{"compound": "monoclinic CGe₂Si₄Sn", "space_group": "Pm", "system": "-1% biaxial strain in the (001) plane", "method": "optPBE-vdW", "density of states N(E) averaged over approximately EF ± 0.2 eV [states/eV per atom]": 0.132, "strain energy Es [meV per atom]": 2.231, "avg. in-plane stress (+ = tension) [GPa]": -1.624}
{"compound": "BaLaN4", "space_group": "C2", "method": "r²SCAN+SOC", "density of states N(E) averaged over approximately EF ± 0.2 eV [states/eV per atom]": 0.536}
{"compound": "tetragonal Al₂CaGa₄", "space_group": "I4/mmm", "method": "DFT-PBEsol", "density of states N(E) averaged over approximately EF ± 0.2 eV [states/eV per atom]": 0.404}
{"compound": "cubic GeTi", "space_group": "P2₁3", "method": "DFT (r2SCAN)", "density of states N(E) averaged over approximately EF ± 0.2 eV [states/eV per atom]": 0.888}
{"compound": "orthorhombic CuPt₂Ta", "space_group": "Pmmm", "method": "DFT-PBEsol", "density of states N(E) averaged over approximately EF ± 0.2 eV [states/eV per atom]": 0.459, "mean Fermi speed [10⁵ m/s]": 6.028, "shear modulus (VRH average) [GPa]": 103.1, "VRH Young's modulus [GPa]": 272.5, "νH": 0.322, "longitudinal wave velocity of the polycrystalline aggregate [km s⁻¹]": 4.671}
{"compound": "CsRbAuF6", "space_group": "Cm", "system": "+1% biaxial strain in the (010) plane", "method": "hybrid DFT (HSE06)", "remark": "doubtful: the average over energy may be far from the value at the Fermi level itself, and can even change the other way", "density of states N(E) averaged over approximately EF ± 0.2 eV [states/eV per atom]": 0.578}
{"compound": "Au4SnSiBi4", "space_group": "Pm", "system": "+0.75% biaxial strain in the (001) plane", "method": "DFT-PBEsol", "density of states N(E) averaged over approximately EF ± 0.2 eV [states/eV per atom]": 0.475, "strain energy Es [meV per atom]": 0.477, "avg. in-plane stress (+ = tension) [GPa]": 0.403}
{"compound": "trigonal Al₃AsGaN₃", "space_group": "P3m1", "system": "-2.4% biaxial strain in the (0001) plane, other dimensions held", "method": "DFT (r2SCAN)", "density of states N(E) averaged over approximately EF ± 0.2 eV [states/eV per atom]": 0.150, "avg. in-plane stress (+ = tension) [GPa]": -8.405}
{"compound": "hexagonal AuInZr", "space_group": "P6₃mc", "method": "DFT-PBEsol", "density of states N(E) averaged over approximately EF ± 0.2 eV [states/eV per atom]": 0.330, "energy relative to the F4̄3m phase [meV per atom]": 37.74}
{"compound": "Au2In3Sb", "space_group": "P-4m2", "method": "DFT (LDA)", "density of states N(E) averaged over approximately EF ± 0.2 eV [states/eV per atom]": 0.398}
{"compound": "rhombohedral CN₃RuTi₃", "space_group": "R3m", "system": "on the lattice of Ti3NbCN3", "method": "DFT-PBEsol", "density of states N(E) averaged over approximately EF ± 0.2 eV [states/eV per atom]": 0.499}
{"compound": "ScLiGaAl", "space_group": "Pmmm", "method": "hybrid DFT (HSE06)", "density of states N(E) averaged over approximately EF ± 0.2 eV [states/eV per atom]": 0.385, "mean Fermi speed [10⁵ m/s]": 6.369, "shear modulus (VRH average) [GPa]": 50.08, "VRH Young's modulus [GPa]": 120.6, "νH": 0.204, "longitudinal wave velocity of the polycrystalline aggregate [km s⁻¹]": 6.139}
{"compound": "Ir2Rh2Cu", "space_group": "Cm", "method": "DFT-PBEsol", "density of states N(E) averaged over approximately EF ± 0.2 eV [states/eV per atom]": 0.976}
{"compound": "rhombohedral Bi", "method": "vdW-DF3-opt1", "density of states N(E) averaged over approximately EF ± 0.2 eV [states/eV per atom]": 0.113}
{"compound": "tetragonal HfLi₃Ti₂", "space_group": "P4/mmm", "method": "DFT-PBEsol", "density of states N(E) averaged over approximately EF ± 0.2 eV [states/eV per atom]": 1.194, "near-EF spin polarization [%]": -9.01, "largest on-site spin moment [μB]": 0.323}
{"compound": "Al5P3NSb", "space_group": "R3m", "method": "BLYP", "density of states N(E) averaged over approximately EF ± 0.2 eV [states/eV per atom]": 0.081}